r²SCAN+rVV10 with HSE06 band edges run on 1L-SnS/1L-SnSe2 (remark: unreliable, as it has next to no gap; this method failed a lab check: barrier for holes) finished: hole barrier from the lower sheet into the upper = -0.840 eV
r²SCAN+rVV10 run on cubic NiAl(110) grown on trigonal La2O3(0001), fit 4 (remark: this method failed a lab check: work of separation) finished: work of separation = 1.10 J/m²